{"compound": "Ta4Ru", "space_group": "I4/m", "system": "(110) facet, t_film = 15.3 Å", "method": "r²SCAN+D3(BJ)-ATM", "work function [eV]": 4.05}
{"compound": "PdCu4Zn5", "system": "(110)-oriented film, thickness t ≈ 8 Å", "method": "DFT-PBEsol", "work function [eV]": 4.74}